compound	space group	theory	states at the Fermi level per eV per atom of its element (La 5d)	states at the Fermi level per eV per atom of its element (La 4f)	states at the Fermi level per eV per atom of its element (Ni 3d)	states at the Fermi level per eV per atom of its element (In 5s)	states at the Fermi level per eV per atom of its element (In 5p)	states at the Fermi level per eV per atom of its element (Si 3p)
La2Ni4InSi3	P-4m2	r2SCAN meta-GGA	0.76	0.075	0.64	0.039	0.47	0.46